tetragonal calcium magnesium platinum germanide Ca2MgPt4Ge3 (P-4m2), (110) plane strained biaxially by -3%, remaining dimensions unchanged by PET-OMat-S (machine-learned potential) → strain energy 27.07 meV per atom, average in-plane stress (σxx + σyy)/2 (tensile > 0) -8.129 GPa
Zr4Co7Ge6 (Im-3m) by PBEsol → mean atomic volume 14 A^3/atom
cubic ZrRuCoMg intermetallic (F-43m) by r²SCAN → bulk modulus 150 GPa
HfFe5 (F-43m), -1% biaxial strain in the (001) plane by r²SCAN → magnetic moment per atom 1.9 μB/atom
orthorhombic Ba3GeBr2 (Immm) by r²SCAN → ρ_calc 4.515 g/cc, average distance from each atom to its closest neighbor 3.308 angstrom, unit cell dimension a 4.862 angstrom, b 6.706 angstrom, c 14.54 angstrom, mean Ge-site bond distance (CN = 6) 3.287 angstrom
orthorhombic cesium sodium palladium hydride Cs3NaPd2H4 (Amm2) by PET-MAD-S 1.6+D3(BJ) (machine-learned potential) → frequency of the lowest Γ-point optical mode (negative values denote imaginary frequencies) -61.64 cm^-1
In2Zr2Se3S3 (Pm) by r²SCAN → mean atomic volume 25 A^3/atom
Pd7Sn3 (C2/m), +2% biaxial strain in the (001) plane by HSE06 → calculated energy gap 0.0 eV